Computed values

According to B2GP-PLYP-D3(BJ)//ωB97X-D3(BJ), the gas-phase dissociative ionization e⁻ + PEt2 → PEt + C2H5⁺ + 2 e⁻ (remark: not checked against measurements) has a thermochemical threshold E<sub>th</sub>(0 K) of 10.80 eV.
According to CCSD(T)//ωB97X-D3(BJ), ion-pair production in the gas phase (e + SbO<sub>2</sub>Br → SbOBr⁺ + O⁻ + e) (remark: not checked against measurements) has a thermochemical threshold E<sub>th</sub>(0 K) of 10.87 eV.
At the CCSD(T)//ωB97X-D3(BJ) level, the gas-phase dissociative electron attachment e⁻ + P(tBu)Cl2 → PCl2⁻ + tBu (remark: not checked against measurements) shows a thermochemical threshold E<sub>th</sub>(0 K) of 1.22 eV.
At the B2GP-PLYP-D3(BJ)//ωB97X-D3(BJ) level, the dissociative (e,2e) ionization of gas-phase WCl<sub>4</sub>(NH<sub>2</sub>) to NH<sub>2</sub>⁺ and neutral WCl<sub>4</sub> (remark: not checked against measurements) shows a thermochemical threshold E<sub>th</sub>(0 K) of 14.31 eV.